First-principles data

NbRuCu4 (space group F-43m)
functional: hybrid DFT (HSE06)
formation energy: 0.0 eV/atom

SrNiRuSn$_{2}$ (space group P4/nmm, #129)
functional: DFT (PBEsol)
density of states within about 0.2 eV of the Fermi level: 0.649 states/eV per atom